ZnCu₂GeTe₄ (Pc), temperature: 600, bands: hse06, carriers: holes, doping: 19
functional: AMSET without the carriers' screening of phonons (r²SCAN's bands fitted to HSE06's, with spin-orbit coupling)
Seebeck coefficient calculated with AMSET at 600 K and a hole concentration of 10¹⁹ cm⁻³: 349 μV K⁻¹
peak thermoelectric power factor (PF) for holes calculated with AMSET at 600 K: 35.0 μW/(cm K²)
AMSET best-axis power factor S²σ at optimal hole doping at 600 K: 37.0 μW/(cm K²)
AMSET p-type PF_best/PF_worst at 600 K and the optimal doping for the best axis: 1.1
dimensionless figure of merit at 600 K, optimized over hole concentration, for an assumed phonon thermal conductivity: 1.06

Nb₂Ge (P4/nmm)
functional: PBEsol
volume per atom: 16.8 Å³ per atom